r²SCAN+rVV10 predicts that a free-standing (-111) slab of monoclinic (P21/c) HfO2 with 6 cation layers (bare, doped with 1 N for O and 1 F for O per 44 Å² cell, dopants in the second cation layer) (remark: this method missed its lab check) has a segregation energy from the film's middle (negative if favorable) of -0.143 eV per N.
r²SCAN-D4//ωB97X-D3(BJ) gives the gas-phase dissociative ionization e⁻ + TeMe(vinyl) → TeMe + C2H3⁺ + 2 e⁻ (remark: not checked against measurements) a thermochemical threshold energy at 0 K of 11.23 eV.
RPBE ΔSCF on r²SCAN+rVV10 geometries gives a Si atom (in C6H19N2Si, which has no bond to the surface; bonded to 2 N and 2 C) of reacted SiMe2(NMe2)2 (turned into C6H19N2Si (with H from the slab, with no bond to the surface)) on (111) surface of TiN with a full oxygen overlayer where the next nitrogen layer would lie and hydrogen on every third oxygen atom (adsorbate coverage of 1.08 per nm²) (remark: its lab check passed, but had no case like this; an idealized termination; other products may be lower; the hole is probably overscreened in this small cell; a charge-transfer final state, so the main line may lie higher) a core-level Si 2p3/2 binding energy (from the Fermi level, calibrated to one measured line) of 103.11 eV.
harmonic transition-state theory on optB88-vdW//rev-vdW-DF2 predicts that loss of one H atom from adsorbed SiHN(CH3)2 to the surface, forming SiN(CH3)2* and H*, on Si-terminated NiSi2(111) (remark: the same calculation in rev-vdW-DF2 missed its lab check on barriers) has a log10 of the forward rate constant in s⁻¹ (200 °C) of 8.6, a log10 of the forward rate constant in s⁻¹ (300 °C) of 9.4, a log10 of the forward rate constant in s⁻¹ (400 °C) of 10.0 and a log10 of the backward rate constant in s⁻¹ (300 °C, per site at unit coverages) of 7.8.
harmonic transition-state theory on RPBE//rev-vdW-DF2 predicts that the reaction CH2CHCH* + O* → CH2CHC* + OH* on the Ru(0001) surface has a log10 of the forward rate constant in s⁻¹ (200 °C, per site at unit coverages) of -0.6, a log10 of the forward rate constant in s⁻¹ (300 °C, per site at unit coverages) of 1.8, a log10 of the forward rate constant in s⁻¹ (400 °C, per site at unit coverages) of 3.6 and a log10 of the backward rate constant in s⁻¹ (300 °C, per site at unit coverages) of 4.4.
harmonic transition-state theory on RPBE//rev-vdW-DF2 predicts that the reaction Mo(CH2CHCH2)Cp(CO)2* + H* → MoCp(CO)2* + CH3CHCH2* on Mo(321) (remark: the saddle is only one stage's, and another may be higher; a lower path, on which other bonds change too, may exist; the barrier may be far too high, as the path may not begin at the reactant's lowest pose; DFT didn't follow the whole path) has a log10 of the forward rate constant in s⁻¹ (200 °C, per site at unit coverages) of -2.5, a log10 of the forward rate constant in s⁻¹ (300 °C, per site at unit coverages) of 0.3, a log10 of the forward rate constant in s⁻¹ (400 °C, per site at unit coverages) of 2.3 and a log10 of the backward rate constant in s⁻¹ (300 °C, per site at unit coverages) of -7.0.
vdW-DF2 predicts that H2S adsorbed on bare Rh(111) (coverage 1.01 per nm², intact) (remark: at best metastable, as a reacted form is lower in r2SCAN+rVV10) has a shortest bond from adsorbate S to surface Rh of 2.41 Å.
r²SCAN predicts that the fcc Rh(111) / 1 atomic plane of hcp Ru(0001) / fcc Rh(111) junction (listed from the bottom up, strained by up to 0.4%, close-packed rows parallel, the two leads twinned) (remark: an idealized interface) has a net Bader charge per area of the lower Rh of -1.0 e/nm², a net Bader charge per area of the Ru of 2.1 e/nm² and a net Bader charge per area of the upper Rh of -1.0 e/nm².